We ran HSE06 on r²SCAN geometries on a Zn atom (bonded to 3 O; 3.60 Å from the defect) at an O vacancy (charge 0; the missing O was bonded to 3 In; nearest metals In at 1.8 Å, In at 1.9 Å, In at 2.3 Å, Ga at 3.2 Å and Zn at 3.6 Å) in low-density a-InGaZnO4 (ρ = 4.75 g/cm³) (remark: such values missed their lab check; a learned potential made the glass) and found that its ⁶⁷Zn quadrupole coupling constant (C_Q) is 52.0 MHz.